Compound  Case  Method  Remark  Result
CF4 on fluorinated cubic bixbyite In2O3(111) with F_br at 3.4 nm⁻²  undissociated, 0.56 molecules/nm²  rev-vdW-DF2//r²SCAN+rVV10  not checked against measurements  E_slab+ads − E_slab − E_ads,free -0.24 eV
Si2Cl6 on the Si-terminated TiSi2(111) slab (Strukturbericht C54, initial Br adatom density 8.8 per nm²)  surface cell area 1.36 nm²  RPBE//rev-vdW-DF2  the same calculation in rev-vdW-DF2 missed its lab check on clean surfaces; the surface itself rearranges; the layer rearranges into a lower form than its reference; the search may have missed a lower arrangement of the layer; may include a further rebuilding of the surface; the layer is metastable  chemisorption or physisorption energy (negative if bound) 0.33 eV; change in adsorption energy relative to the clean surface (positive = weaker binding) -0.05 eV
H2O adsorbed on Ir(100)  -  optB88-vdW//rev-vdW-DF2  the same calculation in rev-vdW-DF2 missed its lab check  chemisorption or physisorption energy (negative if bound) -0.56 eV
AlI3 on Al/Co-terminated CoAl(110) in the presence of preadsorbed iodine (3.3 × 10¹⁴ atoms/cm²)  surface cell area 0.91 nm²  optB88-vdW//rev-vdW-DF2  the same calculation in rev-vdW-DF2 missed its lab check on clean surfaces  chemisorption or physisorption energy (negative if bound) -2.68 eV
IrCl(CO)3 on Al/Ir-terminated IrAl(110) in the presence of preadsorbed hydrogen (7.8 × 10¹⁴ atoms/cm²)  surface cell area 1.02 nm²  optB88-vdW//rev-vdW-DF2  the same calculation in rev-vdW-DF2 missed its lab check on clean surfaces; a bond is so stretched that an adsorbate may be little more than its pieces; an adsorbed state may be short-lived  chemisorption or physisorption energy (negative if bound) -2.87 eV
N2H4 adsorbed on Mo(110) precovered with 1.8 CH2CHCHCH2 per nm²  1.12 nm² cell  rev-vdW-DF2  this method missed its lab check on clean surfaces; the layer has a lower arrangement that the search missed  chemisorption or physisorption energy (negative if bound) -1.40 eV; change in adsorption energy relative to the clean surface (positive = weaker binding) 0.34 eV
HNMe2 adsorbed on bare tetragonal W2N(001), of the β-Mo2N type  undissociated, 0.68 molecules/nm²  rev-vdW-DF2  the same calculation in r2SCAN+rVV10 missed its lab check; the surface is metastable, as it has a lower form  E_slab+ads − E_slab − E_ads,free -1.68 eV
RhCl(CO)2 adsorbed on Rh(211) with an Cl precoverage of 5.6 nm⁻²  surface cell area 1.07 nm²  r²SCAN+rVV10//rev-vdW-DF2  the same calculation in rev-vdW-DF2 missed its lab check on clean surfaces; the layer rearranges into a higher form than its reference, and a lower one may exist; the slab's lower magnetic state isn't used  chemisorption or physisorption energy (negative if bound) -3.68 eV
BCl3 adsorbed on bare zinc-blende ZnS(110)  coverage 0.82 per nm², intact  RPBE-D3//r²SCAN+rVV10  the same calculation in r2SCAN+rVV10 missed its lab check  E_slab+ads − E_slab − E_ads,free -0.69 eV
octafluorocyclobutane adsorbed on Ge(100)-(2×1), with one H on each dimer atom  coverage 0.78 per nm², intact  rev-vdW-DF2//r²SCAN+rVV10  not checked against measurements  E_slab+ads − E_slab − E_ads,free -0.23 eV
OH on (2×2)-reconstructed GaAs(100) with one H per surface As dimer  undissociated, 0.78 molecules/nm²  r²SCAN+rVV10  not checked against measurements; at best metastable, as a reacted form is lower in r2SCAN+rVV10; a bond of the surface opens  E_slab+ads − E_slab − E_ads,free -2.32 eV
WF6 adsorbate on hydroxylated α-phase Al2O3(1-102) with surface densities of 4.1 nm⁻² terminal OH and 4.1 nm⁻² bridging OH  undissociated, 0.82 molecules/nm²  r²SCAN+rVV10  not checked against measurements; a bond of the surface opens  E_slab+ads − E_slab − E_ads,free -2.76 eV
SiH3(NMe2) adsorbed on AlN(10-10), with one OH on each top Al and one H on each top N  undissociated, 1.08 molecules/nm²  HSE06-D3//r²SCAN+rVV10  not checked against measurements; the surface is metastable, as it has a lower form  E_slab+ads − E_slab − E_ads,free -0.60 eV
NF3 on clean monoclinic HfO2(001)  undissociated, 0.95 molecules/nm²  ωB97M-V//r²SCAN+rVV10  not checked against measurements; the surface is metastable, as it has a lower form; at best metastable, as a reacted form is lower in r2SCAN+rVV10  E_slab+ads − E_slab − E_ads,free -0.38 eV
SiH2Cl2/anatase-TiO2(001), clean surface  undissociated, 0.78 molecules/nm²  RPBE-D3//r²SCAN+rVV10  not checked against measurements; partly dissociated, with a bond stretched by over 18%; the real surface's reconstruction is left out; the surface is metastable, as it has a lower form; at best metastable, as a reacted form is lower in r2SCAN+rVV10  E_slab+ads − E_slab − E_ads,free -1.42 eV
Al(CH3)2Cl adsorbed on Al-terminated θ-CuAl2(001) precovered with 3.8 (Cp) per nm²  surface cell area 1.83 nm²  rev-vdW-DF2  this method missed its lab check on clean surfaces; the surface itself rearranges; an adsorbed state may be short-lived; the search may have missed a lower arrangement of the layer  chemisorption or physisorption energy (negative if bound) -0.89 eV